DFT results

When BaCo2Ge (P63/mmc) (at 3 GPa) is calculated with PBEsol+SOC (remark: doubtful), the net magnetization is 0.33 μB per atom.

We ran DFT-PBEsol on SrCoGaO6 (P312) and found that its largest local spin magnetic moment μ_spin is 1.342 μ_B.

We ran DFT-PBEsol on HfZrTi2Pd4Cu4Ga4 (I-42m) and found that its enthalpy of formation is -0.52 eV/atom.

When In2NSb (P3m1) is calculated with DFT-PBEsol, the enthalpy of formation is 0.13 eV/atom.

When Ru2AgCu3 (Amm2) (+3% uniaxial strain along [001], other dimensions held) is calculated with DFT-r2SCAN, the density of states within about 0.2 eV of the Fermi energy is 1.070 states/eV per atom, the strain energy E_s is 7.989 meV per atom and the axial stress under uniaxial loading (tensile positive) is 5.950 GPa.

When Cd4SeSTe2 (Aem2) is calculated with DFT-HSE06, the V/N is 31.0 A^3/atom.

When Sr3HfFe2O9 (P4/mmm) is calculated with DFT-HSE06, the net magnetization is 0.53 μB per atom.

We ran MGGAC on Mg2CdSn3O6 (Cm) (+6.75% shear strain between [100] and [010]) and found that its harmonic mean of the directional hole effective masses is 0.951 m₀.

We ran DFT-PBEsol on Mn2FeCoC4 (I-4) (-2.4% uniaxial strain along [001]) and found that its ⟨ε_⊥⟩ is 0.961 %.

When BaCd2 (Imma) is calculated with DFT-HSE06, the enthalpy of formation is -0.35 eV/atom.

We ran TPSS on V4AuAlSi2 (P-6m2) and found that its density of states within about 0.2 eV of the Fermi energy is 0.789 states/eV per atom.

When Hf3TiP4 (P2/c) is calculated with BEEF-vdW, the density of states within about 0.4 eV of the Fermi energy is 0.515 states/eV per atom.

We ran HSEsol on CH3Cl (P21/c) and found that its calculated band-gap energy is 6.76 eV.

We ran GAM on HfZrTi2Te8 (P2/m) (-2.25% uniaxial strain along [100]) and found that its density of states within about 0.4 eV of the Fermi energy is 0.461 states/eV per atom.

When Al3GaS4Te2 (Cm) is calculated with rMS-RPBEl (remark: doubtful: it includes the strain energy of another functional's geometry), the enthalpy of formation is -0.69 eV/atom.

When CuAuAgIn (I-4m2) (at 6 GPa) is calculated with DFT-PBEsol, the a-axis lattice constant is 4.635 Å, the lattice parameter c is 5.897 Å, the calculated density is 12.67 g cm⁻³, the mean distance to the closest neighbouring atom is 2.747 Å and the average of the 14 shortest interatomic distances from the Cu site is 2.927 Å.

We ran DFT-PBEsol on NbPt8 (I4/mmm) and found that its V/N is 15.2 A^3/atom.

When SrTlO6I (P312) (-1% uniaxial strain along [1-100]) is calculated with DFT-HSE06, the calculated band-gap energy is 3.39 eV.

We ran SevenNet-0 (machine-learned potential) on TiCr2AlC2 (chromium titanium aluminum carbide) (P63/mmc) (at 5 GPa) and found that its V/N is 10.7 A^3/atom.

When BaLa2Ir (R-3m) is calculated with DFT-r2SCAN, the V/N is 41.3 A^3/atom.

When Co6PtPd (Fm-3m) is calculated with DFT-PBEsol, the net magnetization is 1.39 μB per atom.

We ran PBEsol+DMFT on RhAgCuAl5 (P3m1) and found that its maximum dynamically screened moment of a d shell in the paramagnetic state is 0.033 μ_B, its largest equal-time local magnetic moment of any d shell is 1.066 μ_B and its quasi-particle mass in units of the bare band mass is 1.008.

We ran DSH on NaGaPH (P63mc) and found that its calculated E_g^dir is 3.606 eV and its 50th-percentile optical transition energy is 6.008 eV.

When NaInAs (C2/m) (-0.5% biaxial strain in the (001) plane) is calculated with DFT-PBEsol, the longest center-to-vertex distance in the In coordination polyhedron is 2.853 Å and the out-of-plane strain ε_⊥ for the (001) orientation is 0.718 %.

When LiNi2 (Pnma) (on the lattice of MgNi2) is calculated with DFT-r2SCAN, the polycrystalline longitudinal sound velocity is 3.884 km s⁻¹, the polycrystalline transverse sound velocity is 2.044 km s⁻¹ and the θ_D from elastic constants is 294.6 K.

We ran DFT-HSE06 on ZnInGaO4 (indium gallium zinc oxide) (Imma) and found that its calculated band-gap energy is 3.35 eV. Experimentally, ZnInGaO4 (R-3m) has a band gap of 3.5 eV (single crystal).

We ran PBEsol+SOC on V3Ag2 (I4/mmm) (on the lattice of Ti3Ag2) and found that its density of states within about 0.2 eV of the Fermi energy is 0.983 states/eV per atom.

We ran DFT-PBEsol on MnIr2Al4 (R-3m) and found that its C13 is 93.51 GPa, its C33 is 286.2 GPa, its C44 is 67.71 GPa, its largest local spin magnetic moment μ_spin is 3.046 μ_B, its Poisson's ratio from the Hill-averaged bulk and shear moduli is 0.301 and its polycrystalline longitudinal sound velocity is 5.575 km s⁻¹.

We ran r²SCAN+D3(BJ) on SiSe2 (silicon diselenide) (P-3m1) (+2.25% biaxial strain in the (0001) plane, other dimensions held) and found that its electron effective mass m* is 0.33 m₀.

When ZnSnSSe (P63mc) is calculated with r²SCAN+rVV10, the calculated E_g^dir is 1.185 eV.

When Na3NbSe2Te2 (Fmm2) is calculated with TM (remark: doubtful: it includes the strain energy of another functional's geometry), the enthalpy of formation is -0.80 eV/atom.

When NaRhS2 (R-3m) is calculated with DFT-r2SCAN, the enthalpy of formation is -0.94 eV/atom.